Calculated properties

Ru2Al3 (space group I4/mmm), Cl interstitial migration, in the fastest direction, within the (001) plane, under 1 bar each of HCl and H2, as if the solution stayed dilute and no compound formed by RPBE + harmonic transition-state theory on rescaled r2SCAN geometries and vibrations (remark: not checked against measurements; reaching this path from the most stable site may cost more) → log10 of the permeability in atoms/(m s) (100 °C) -75.2, log10 of the permeability in atoms/(m s) (400 °C) -34.2, log10 of the permeability in atoms/(m s) (800 °C) -15.2
Pd2Si (space group P-62m), F interstitial migration, in the fastest direction, along [001], under 1 bar each of HF and H2, as if the solution stayed dilute and no compound formed by r2SCAN+rVV10 + harmonic transition-state theory on rescaled r2SCAN geometries and vibrations (remark: not checked against measurements) → log10 of the permeability in atoms/(m s) (100 °C) -20.9, log10 of the permeability in atoms/(m s) (400 °C) -3.6, log10 of the permeability in atoms/(m s) (800 °C) 4.5